Calculated properties

When monoclinic ordered Ga₀.₂₅Al₀.₇₅N in C2/m (-2% biaxial strain in the (001) plane) is calculated with HSE06+BSE, the 589 nm refractive index with excitonic contributions included is 2.398.

When hexagonal CNb₂Sb in P6₃/mmc (on the lattice of Hf2CSb) is calculated with r²SCAN, the average distance from each atom to its closest neighbor is 2.456 Å and the average distance from the Nb site to its 3 nearest neighbors is 2.257 Å.

We ran PBEsol on monoclinic AgCuFr₂OS₃ in Cm (remark: doubtful) and found that its hole eff. mass (directional harmonic avg.) is 2.024 m_0.

When cubic AuSr₂ in Fm3̄m is calculated with HSE06, the min. optical phonon freq. at Γ (imag. as negative) is 77.35 cm-1.

When triclinic ordered Mg₀.₂Zn₀.₈S₀.₈Te₀.₂ in P1 is calculated with PBEsol, the hole eff. mass (directional harmonic avg.) is 0.406 m_0, the Voigt–Reuss–Hill shear modulus is 27.37 GPa, the modulus of elasticity (Hill average) is 72.21 GPa, the ω_max(Γ) of the simulation cell is 353.2 cm-1, the excess enthalpy over a mechanical mixture of I4̄ Zn₅S₄Te and I4̄ Mg₅S₄Te is 9.416 meV atom⁻¹ and the ν_VRH is 0.319.

When tetragonal CuInPt₂ in P4/mmm is calculated with r²SCAN, the mean atomic volume is 15.4 A^3/atom.

We ran PBEsol on wolframite-type ScNbO4 in P2/c (+2% uniaxial strain along [001], other dimensions held) and found that its static dielectric constant is 29.5.

We ran r2SCAN+D3(BJ) on monoclinic S₃SeTe₂Zr₃ in Cm (+3% biaxial strain in the (001) plane, other dimensions held) and found that its elastic strain energy is 21.82 meV atom⁻¹ and its ⟨σ_∥⟩ (tension positive) is 4.195 GPa.

When Zn6Se2Te3S in C2 is calculated with PBEsol, the DOS within ~0.4 eV of E_F is 0.293 states/eV per atom.

We ran vdW-DF3-opt2 on cubic ordered GaP₀.₇₅Sb₀.₂₅ in P4̄3m and found that its mean atomic volume is 22.4 A^3/atom.

When trigonal OPo₂Rb₆ in P3̄m1 is calculated with PBEsol (remark: doubtful), the static dielectric constant is 10.0.

When triclinic ordered Si₀.₅Ge₀.₅O₂ in P1 is calculated with rigid-ion Morse (force field) (remark: doubtful), the min. optical phonon freq. at Γ (imag. as negative) is 38.99 cm-1.